Computed values

With PBE0-D3(BJ)//ωB97X-D3(BJ), we obtain for the gas-phase dissociation nBuNH2 → nBu + NH2 (parent molecule: butylamine) (remark: not checked against measurements) a 0 K bond dissociation energy of 3.50 eV.

Calculations on the gas-phase reaction CuCl → Cu + Cl with a collision-limit estimate on PBE0-D3(BJ) with Lindemann falloff (remark: not checked against measurements) yield a log10 of the upper-bound rate coefficient in s⁻¹ (300 °C, 100 Pa N2 buffer gas) of -25.5.

Calculations on a Ga dangling bond (backed by three As) with Si in place of the Ga near the interface of Al2O3 on In0.5Ga0.5As(110) (In0.5Ga0.5As side of interface 2, the lower (110) face of In0.5Ga0.5As against Al2O3, 0.8 Å in) with HSE06 (remark: one site in one model; this method missed its lab check) yield an ε(+2/+1) − E_VBM, In0.5Ga0.5As of 0.11 eV and an ε(+1/0) − E_VBM, In0.5Ga0.5As of 0.52 eV.

Calculations on gaseous SbO2 (name: antimony dioxide) with binary-encounter-Bethe (BEB) theory on Hartree-Fock orbitals with an ωB97M-V threshold (remark: not checked against measurements) yield a total electron-impact ionization cross section at the peak of 6.03 Å² and an electron energy at which the ionization cross section peaks of 82 eV.

With r²SCAN, we obtain for β-divanadium hydride (space group No. 12) (after r2SCAN structural relaxation, unit cell with b < a < c) (remark: the lattice has imaginary phonons at 295 K in one or more functionals) a v_F (Fermi-surface average) of 4.53 ×10⁵ m/s.

Calculations on the reactant complex of the gas-phase reaction MoCl5 + cyclo[OSiH2OSiH2OSiH2OSiH2] → Mo(OSiH2OSiH2OSiH2OSiH2Cl)Cl4 (doublet; second reactant: a molecular model of a siloxane ring of four Si; surface modeled: silica) with ωB97X-D3(BJ) yield a r(Mo–Cl) of the scissile bond of 2.31 Å, a Mo-Cl MBO (bond broken on reaction) of 1.07, a r(Si–O) of the scissile bond of 1.70 Å, a Si-O MBO (bond broken on reaction) of 0.85, a d(Mo–O) for the bond formed by the reaction of 2.28 Å and a MBO(Mo–O) for the bond formed during the reaction of 0.23.

Calculations on *(CH3)3CN → *CH3C(CH3)CH3 + *N on t-WSi2(112) (tetragonal phase, Si-terminated) with optB88-vdW//rev-vdW-DF2 (remark: the same calculation in rev-vdW-DF2 missed its lab check; the saddle is mainly another motion than the bond's breaking) yield an E_a from the adsorbed reactant of 1.38 eV.

Calculations on interstitial hydrogen near the interface of a HfO2/SiO2 stack on Si0.75Ge0.25(001) strained to the Si lattice (site in Si0.75Ge0.25, distance to interface 4 = 0.5 Å, lower (001) face next to SiO2, q = +1: bound to 1 Si, q = -1: bound to 1 Si) with HSE06 (remark: one site in one model) yield a total spin magnetisation in charge state 0 of 1 μB, a shortest interatomic distance from the H atom to a bonded neighbour, Si, charge state 0 of 1.504 Å, an IAO atomic charge of H for the defect in charge state 0 of -0.16 e and a Hirshfeld spin population of the most spin-polarized atom, Si, charge state 0 of 0.39 μB.

With r2SCAN-D4//ωB97X-D3(BJ), we obtain for the gas-phase electron-impact dissociative ionization AuCl(C2H4) + e⁻ → Cl⁺ + Au(C2H4) + 2e⁻ (remark: not checked against measurements) a thermochemical threshold E_th(0 K) of 17.61 eV.

Calculations on an O atom (bonded to 2 Ga and 2 Zn; 3.97 Å from the defect) at interstitial H (charge -1; as a hydroxyl; nearest metals Zn at 2.5 Å, Ga at 2.6 Å, Ga at 2.6 Å, Zn at 2.7 Å and In at 3.0 Å) in amorphous InGaZnO4 with r²SCAN (remark: not checked against measurements; a learned potential made the glass; it may ionize in a larger cell; metals trap two of the electrons, and in HSE06 such forms are almost never as stable as charge +1; includes a lasting rearrangement of the glass; without the cell's charged background, about 0.2 eV higher per unit of positive charge; with the core hole its sign may differ) yield an initial-state chemical shift of the O 1s binding energy from its mean in the defect-free film of 0.37 eV and a change in the atom's initial-state O 1s binding energy on introducing the defect of 0.20 eV.

Calculations on tetragonal ordered PtCd0.5Zn0.5 (space group No. 123) ((001) single crystal, in-plane transport perpendicular to [100], fully diffuse surface scattering (p = 0)) with r2SCAN + a Boltzmann size-effect model (remark: not checked against measurements; its bulk resistivity comes from a calculation that missed its lab check) yield a resistivity of a 5 nm wide square wire at 295 K of 36.3 μΩ-cm, a resistivity of a 10 nm wide square wire at 295 K of 20.4 μΩ-cm and a resistivity of a 20 nm wide square wire at 295 K of 12.1 μΩ-cm.

Calculations on F⁻-induced scission of the Si-Cl bond of the halogen-etched Si model cluster Si(SiH3)3-Cl in water (no further explicit waters, etchant at 1 mol/L, direct path with no adduct) with r2SCAN-D4/SMD//B3LYP-D4 (remark: this method missed its lab check; no saddle was found, so a constrained structure stands in for it; with so few waters the separated reactants lie too high, so the etchant seems too reactive) yield a Gibbs free energy of the transition state (Si–F formation, Si–Cl cleavage) relative to the separated reactants at 25 °C of 17.2 kJ mol⁻¹.